DFT results

Ta7W (Im-3m), neutral Ta-on-W antisite defect (TaW), 32-atom simulation cell, Ta-rich chemical potentials by PET-OMAD-S (machine-learned potential) => formation energy -0.12 eV